Calculated properties

r2SCAN+D3(BJ) run on AgSe2NbO7 (Cmcm, No. 63), Al_Se defect, on 1 of 8 sublattice sites finished: substitution energy = -3.98 eV
EAM (force field) run on Ni5CuAu3 (Imm2) finished: transverse speed of sound in a polycrystal = 1.615 km/s, elastic Debye temperature = 230.0 K
r2SCAN+SOC run on Ba2CN2Br2(010) slab (C2/m, No. 12), slab thickness = 9.2 Å finished: ionization energy = 4.82 eV
SevenNet-l3i5 (machine-learned potential) run on Tl3Au3Ba (Pmmn, No. 59) finished: shear modulus (Hill average) = 6.56 GPa, Young's modulus (Hill average) = 18.44 GPa, highest zone-centre vibration of the computed cell = 89.20 cm⁻¹, Poisson's ratio (Hill average) = 0.406, longitudinal speed of sound in a polycrystal = 1.914 km/s, transverse speed of sound in a polycrystal = 0.763 km/s